With r²SCAN, we obtain for MgHfN2 in Pnma (at 300 K) a cubic-to-harmonic force ratio in percent at classical thermal displacements of 13, a percentage of the inverse lifetime of heat-carrying phonons due to four-phonon collisions of 3 and a tunnelling contribution as a percentage of thermal conductivity of 1.
Calculations on conduction-band electrons in La3CuSiSe7 in P6_3 with r2SCAN + spin-orbit coupling yield a maximum PF/τ at room temperature of 6.1 ×10¹⁰ W/(m K² s), a maximum PF/τ at 600 K of 11 ×10¹⁰ W/(m K² s) and a maximum PF/τ at 900 K of 14 ×10¹⁰ W/(m K² s).